Compound & Space group & Method & Remark & E_f [eV/atom] \\
\hline
Mo3Te2Se4 & Cm & TPSS & doubtful: it includes the strain energy of another functional's geometry & -0.52 \\
Nb2SC MAX phase & - & DFT (PBEsol) & - & -0.94 \\